[PBEsol+SOC] rhombohedral AlCl₆V (space group R-3, No. 148) (remark: doubtful: it includes the strain energy of another functional's geometry): mixing enthalpy with respect to R-3c VCl₃ and R-3c AlCl₃ = 20.01 meV per atom